First-principles data

crystal  system  method  remark  result
Ru(0001) surface covered by a quarter monolayer of oxygen on hcp sites in a (2×2) pattern  reaction [C2H6N]* + Ru(EtCp)2 → EtCp* + [C2H6N]Ru(EtCp) (Ru(EtCp)2 = bis(ethylcyclopentadienyl)ruthenium) at a full inhibitor layer of (dimethylamino)trimethylsilane (bound by SiMe3(NMe2) → SiC3H9* + C2H6N*; 1.1 per nm²), surface cell area 1.76 nm², p = 10 Pa  transition-state theory on rev-vdW-DF2//r²SCAN+rVV10  not checked against measurements; a lower path may exist; a structure isn't fully relaxed; from a constrained structure, not a true saddle; with estimated vibrations  log10 of the rate constant from the adsorbed state in s⁻¹ at 250 °C -17.2
clean NiSi(010) (Pnma setting, b the shortest axis)  reaction MoO2Cl2 → MoO2Cl* + Cl*, cell footprint 1.13 nm²  r²SCAN+rVV10  this method missed its lab check on barriers; a higher saddle may lie on the way; a structure isn't fully relaxed; includes a rearrangement of the surface; its electronic state is in doubt; the adsorbed molecule has a nearly broken bond; the path was followed in a higher electronic state; the saddle may be that of another motion; the slab has a lower form  activation barrier from the adsorbed state 1.67 eV
hydroxylated monoclinic HfO2(-111), with 2.3 terminal OH and 2.3 bridging OH per nm²  reaction Mo(CO)6 → MoC6O6* (in which the surface's O-H bond parts), 1.31 nm² cell, gas at 10 Pa  transition-state theory on optB88-vdW//r²SCAN+rVV10  r2SCAN+rVV10 missed its lab check on sticking probabilities; the product can fall back, so it assumes a further step that takes 1 s  log10 of the net rate per site in s⁻¹ at 150 °C, ignoring competing reactions -5.2; log10 of the net rate per site in s⁻¹ at 250 °C, ignoring competing reactions -7.1; log10 of the net rate per site in s⁻¹ at 350 °C, ignoring competing reactions -8.4; log10 of the net rate per site in s⁻¹ at 450 °C, ignoring competing reactions -9.3
hydroxylated α-cristobalite SiO2(101) (4.9 single silanols/nm²)  reaction Ru(tmm)(CO)3 → Ru(tmm)(CO)2* + CO (Ru(tmm)(CO)3 = tricarbonyl(trimethylenemethane)ruthenium), surface cell area 1.63 nm², p = 10 Pa  transition-state theory on optB88-vdW//r²SCAN+rVV10  r2SCAN+rVV10 missed its lab check on sticking probabilities; a lower path may exist  Arrhenius activation energy for reaction from the adsorbed state (250 °C) 1.58 eV; log10 of the rate constant from the adsorbed state in s⁻¹ at 250 °C -2.4; log10 of the back-reaction rate constant in s⁻¹ at 250 °C 10.5; base-10 logarithm of the reactive sticking coefficient, 250 °C -13.4
bare TiN(100)  (cyclopentadienyl)tris(dimethylamido)zirconium adsorbed on a full inhibitor layer of butanethiol (bound by BuSH → C4H9S* + ½ H2; 5.6 per nm²), less one molecule per cell,, 1.78 nm² cell  r²SCAN+rVV10  its electronic state is in doubt; the reference layer relaxed to a lower form  nearest-neighbour distance from the molecule's H to inhibitor C 2.61 angstrom; height of the precursor Zr atom above the topmost heavy atom of the undisturbed layer 3.1 angstrom; net Bader charge on the adsorbed molecule 0.01 e
bare Cu(111)  reaction Ru(EtCp)(dmpd) → Ru(dmpd)* + EtCp* (Ru(EtCp)(dmpd) = (2,4-dimethylpentadienyl)(ethylcyclopentadienyl)ruthenium) at a full inhibitor layer of butanethiol (bound by BuSH → C4H9S* + ½ H2; 6.1 per nm²), 1.48 nm² cell, gas at 10 Pa  transition-state theory on r²SCAN+rVV10  not checked against measurements; a surface atom is drawn up, over an unknown barrier; from a constrained structure, not a true saddle; its electronic state is in doubt; the final products' energy is unknown; with estimated vibrations  log10 of the net rate per site in s⁻¹ at 150 °C, ignoring competing reactions -49.9; log10 of the net rate per site in s⁻¹ at 250 °C, ignoring competing reactions -40.7; log10 of the net rate per site in s⁻¹ at 350 °C, ignoring competing reactions -34.3
bare W(110) surface  reaction [C3H4F3S]* + Hf(NMe2)4 → NMe2* + [C3H4F3S]Hf(NMe2)3 (Hf(NMe2)4 = tetrakis(dimethylamido)hafnium) at a full inhibitor layer of CF3C2H4SH (bound by CF3C2H4SH → C3H4SF3* + ½ H2; 6.1 per nm²), less one molecule per cell,, cell footprint 1.48 nm²  optB88-vdW//r²SCAN+rVV10  not checked against measurements; an inhibitor lifts off the surface, over an unknown barrier; from a constrained structure, not a true saddle; the reference layer relaxed to a lower form  ΔE_TS (vs. separated reactants) 6.17 eV; activation barrier from the adsorbed state 6.99 eV
bare Mo(110) surface  MoF6 adsorbed on a full inhibitor layer of acetylacetone (enol) (bound by Hacac → C5H7O2* + ½ H2; 3.3 per nm²), cell footprint 1.54 nm²  r²SCAN+rVV10  the adsorbed precursor is ionized, so this holds only at about one per cell  nearest-neighbour distance from the molecule's F to inhibitor H 2.06 angstrom; height of the precursor Mo atom above the topmost heavy atom of the undisturbed layer 2.1 angstrom; net Bader charge on the adsorbed molecule -0.85 e
Cu2O(100) with 5.6 bridging OH per nm² (a model of copper's native oxide), carrying the product of MoCp2H2 → MoH(C5H5)2* + H*  reaction MoH(C5H5)2* + H2 → MoH2(C5H5)* + CpH, surface cell area 1.43 nm², p = 10 Pa  transition-state theory on r²SCAN+rVV10  not checked against measurements  log10 of the net rate per site in s⁻¹ at 150 °C, ignoring competing reactions -20.5; log10 of the net rate per site in s⁻¹ at 250 °C, ignoring competing reactions -16.1; log10 of the net rate per site in s⁻¹ at 350 °C, ignoring competing reactions -13.1; log10 of the net rate per site in s⁻¹ at 450 °C, ignoring competing reactions -10.9